First-principles data

Crystal & Symmetry & Case & Theory & Remark & Result \\
\hline
beta-Si₃N₄ & P6₃/m & C_N-Oᵢ, net charge -1, at the N lattice position having 3 Si atoms 1.73 to 1.74 Å away & r²SCAN & such values missed their lab check; the frozen core may make Si's shifts 10 to 20% too large & initial-state Si 2p binding-energy shift from the perfect crystal (mean over 2 atoms 2.1 Å from the defect's centre, the lower in value of 2 sorts there) -1.09 eV; initial-state Si 2p binding-energy shift from the perfect crystal (one atom 2.1 Å from the defect's centre, the higher in value of 2 sorts there) -0.76 eV; initial-state Si 2p binding-energy shift from the perfect crystal (one atom 2.2 Å from the defect's centre) -0.51 eV; initial-state Si 2p binding-energy shift from the perfect crystal (one atom 3.9 Å from the defect's centre) -0.66 eV \\
4H-SiC & P63mc & Si on C's site next to interstitial H, 4H polytype, charge -1, on the C site with 4 Si at 1.89 Å & r²SCAN & such values missed their lab check; the frozen core may make Si's shifts 10 to 20% too large & initial-state Si 2p binding-energy shift from the perfect crystal (one atom 0.3 Å from the defect's centre) -1.21 eV; initial-state Si 2p binding-energy shift from the perfect crystal (one atom 1.9 Å from the defect's centre) -3.45 eV; initial-state Si 2p binding-energy shift from the perfect crystal (mean over 2 atoms 3.0 Å from the defect's centre) -0.49 eV; initial-state Si 2p binding-energy shift from the perfect crystal (one atom 3.1 Å from the defect's centre) -0.38 eV; initial-state Si 2p binding-energy shift from the perfect crystal (mean over 2 atoms 3.3 Å from the defect's centre) -0.95 eV; initial-state Si 2p binding-energy shift from the perfect crystal (one atom 3.4 Å from the defect's centre) -0.89 eV \\